Calculated properties

## Al2PAs (I-42d)
r²SCAN+D3(BJ)-ATM results
calculated E_g (direct): 1.830 eV